{"formula": "OH-terminated α-cristobalite SiO₂(101) with 4.9 single Si-OH groups per nm²", "case": "band of the bend of OH bonded to Si (mixed with the Si-O stretch of OH bonded to Si; motion of the slab's own bonds; 4 modes per cell) at the reacting site before the step La-O-H* + HfCl4 → La-O-HfCl3* + HCl (earlier: LaCp3 binds at O-H and loses Cp as CpH, then H2O replaces the grafted group's Cp with OH, releasing CpH (twice)), lateral cell size 1.6 nm²", "xc": "rev-vdW-DF2", "remark": "not checked against measurements; other bonds also changed, which the equation doesn't show", "integrated IR absorption intensity per cell, polarised along the surface normal [km/mol]": 69}